amorphous InGaZnO4 of low density (5.53 g/cm³), Zn atom (with a share of the trapped electrons; neighbours O at 1.88 and 2.10 Å; nearest metal Ga at 2.50 Å; 1.52 Å from the defect) at an O vacancy (charge 0; the missing O was bonded to 2 In, 1 Ga and 1 Zn; nearest metals Zn at 1.5 Å, Ga at 1.6 Å, In at 2.3 Å, In at 2.6 Å and Zn at 3.8 Å) by r2SCAN (remark: such values missed their lab check; a learned potential made the glass) -> ⁶⁷Zn quadrupole coupling C_Q (eQV_zz/h) -43.2 MHz, electric-field-gradient (EFG) asymmetry η 0.89
amorphous In-Zn oxide (In:Zn = 1:3), Zn atom (bonded to 4 O; 3.97 Å from the defect) at interstitial H (charge +1; as a hydroxyl; nearest metals Zn at 2.2 Å, Zn at 2.3 Å, In at 2.7 Å, In at 2.8 Å and Zn at 2.9 Å) by HSE06 on r2SCAN geometries (remark: such values missed their lab check; a learned potential made the glass) -> ⁶⁷Zn quadrupole coupling C_Q (eQV_zz/h) -14.7 MHz
amorphous In-Ga-Zn oxide (In:Ga:Zn = 5:1:6), Zn atom (bonded to 5 O; 3.93 Å from the defect) at interstitial H (charge -1; as a hydroxyl; nearest metals Zn at 2.4 Å, Ga at 2.5 Å, Zn at 2.6 Å, In at 2.8 Å and In at 3.0 Å) by r2SCAN (remark: such values missed their lab check; a learned potential made the glass; it may ionize in a larger cell; metals trap two of the electrons, and in HSE06 such forms are almost never as stable as charge +1) -> ⁶⁷Zn quadrupole coupling C_Q (eQV_zz/h) -14.0 MHz, electric-field-gradient (EFG) asymmetry η 0.02
amorphous In-Ga-Zn oxide (In:Ga:Zn = 1:3:2), Zn atom (bonded to 4 O; 2.82 Å from the defect) at interstitial H (charge +1; as a hydroxyl; nearest metals Zn at 2.4 Å, Zn at 2.5 Å, In at 2.6 Å, Ga at 2.6 Å and In at 2.7 Å) by r2SCAN (remark: such values missed their lab check; a learned potential made the glass) -> ⁶⁷Zn quadrupole coupling C_Q (eQV_zz/h) 23.0 MHz, electric-field-gradient (EFG) asymmetry η 0.77
amorphous In-Ga-Zn-O (In:Ga:Zn = 2:2:1), Zn atom (bonded to 4 O; to 5 O without the defect; 2.41 Å from the defect) at interstitial H (charge -1; as a hydroxyl; nearest metals Zn at 2.3 Å, Zn at 2.4 Å, Ga at 2.7 Å, Zn at 2.7 Å and Ga at 2.7 Å) by LAK on r2SCAN geometries (remark: such values missed their lab check; a learned potential made the glass; the structure isn't a minimum in HSE06; metals trap two of the electrons, and in HSE06 such forms are almost never as stable as charge +1) -> ⁶⁷Zn quadrupole coupling C_Q (eQV_zz/h) -23.8 MHz
amorphous In-Ga-Zn oxide (In:Ga:Zn = 2:1:2), Zn atom (bonded to 4 O at 1.92 to 2.08 Å), defect-free, quenched sample 2 by r2SCAN with semicore states (remark: such values missed their lab check; a learned potential made the glass) -> ⁶⁷Zn quadrupole coupling C_Q (eQV_zz/h) -17.6 MHz
amorphous In-Ga-Zn-O (In:Ga:Zn = 1:1:2), Zn atom (bonded to 3 O; 3.46 Å from the defect) at an O vacancy holding two H (charge +2; as one H on metal and a hydroxyl; the missing O was bonded to 1 In, 1 Ga and 2 Zn; nearest metals In at 2.0 Å, Zn at 2.2 Å, Zn at 2.4 Å, Ga at 2.6 Å and Zn at 3.5 Å) by LAK on r2SCAN geometries (remark: such values missed their lab check; a learned potential made the glass; includes a lasting rearrangement of the glass) -> ⁶⁷Zn quadrupole coupling C_Q (eQV_zz/h) 51.1 MHz
amorphous In-Ga-Zn-O (In:Ga:Zn = 1:3:6), Zn atom (bonded to 4 O; 3.03 Å from the defect) at an O vacancy (charge 0; the missing O was bonded to 2 Ga and 1 Zn; nearest metals Ga at 1.3 Å, Ga at 1.3 Å, Zn at 3.0 Å, Zn at 3.0 Å and Zn at 3.5 Å) by r2SCAN (remark: such values missed their lab check; a learned potential made the glass; includes a lasting rearrangement of the glass; the sign means little, as η is near 1) -> ⁶⁷Zn quadrupole coupling C_Q (eQV_zz/h) -16.0 MHz, electric-field-gradient (EFG) asymmetry η 0.95
amorphous In-Ga-Zn-O (In:Ga:Zn = 4:2:3), Zn atom (bonded to 4 O at 1.92 to 2.04 Å), defect-free, quenched sample 1 by LAK on r2SCAN geometries (remark: such values missed their lab check; a learned potential made the glass) -> ⁶⁷Zn quadrupole coupling C_Q (eQV_zz/h) 17.2 MHz
amorphous Ga-Zn oxide (Ga:Zn = 2:1), Zn atom (bonded to 3 O at 1.86 to 1.98 Å), defect-free, quenched sample 1 by r2SCAN with semicore states (remark: such values missed their lab check; a learned potential made the glass) -> ⁶⁷Zn quadrupole coupling C_Q (eQV_zz/h) 48.0 MHz
amorphous Ga-Zn-O with Ga:Zn = 1:5, Zn atom (bonded to 4 O; 3.52 Å from the defect) at interstitial H (charge +1; as a hydroxyl; nearest metals Ga at 2.3 Å, Zn at 2.6 Å, Ga at 2.7 Å, Zn at 2.9 Å and Zn at 3.1 Å) by LAK on r2SCAN geometries (remark: such values missed their lab check; a learned potential made the glass) -> ⁶⁷Zn quadrupole coupling C_Q (eQV_zz/h) 27.3 MHz
amorphous In-Zn-O with In:Zn = 1:1, Zn atom (bonded to 4 O at 1.92 to 2.05 Å) (the higher in coupling of 2 such), defect-free, quenched sample 2 by r2SCAN with semicore states (remark: such values missed their lab check; a learned potential made the glass) -> ⁶⁷Zn quadrupole coupling C_Q (eQV_zz/h) 24.1 MHz